r²SCAN+rVV10 run on 2H-MoTe2 (P63/mmc) with a substitutional Ge_Te density of 5.4×10²⁰ cm⁻³ (2.08% of the Te sublattice), bulk layered host, neutral dopants in periodic supercell geometry, lattice parameters held at undoped r2SCAN+rVV10 values, site sym. 3m (remark: not checked against measurements) finished: average first-shell distance around germanium = 2.573 Å, d_min(Ge–NN) = 2.510 Å, largest distance from Ge to a nearest neighbor = 2.763 Å, Ge off-center displacement = 0.69 Å, ⟨dNN⟩ of the replaced atom in the pure host = 2.722 Å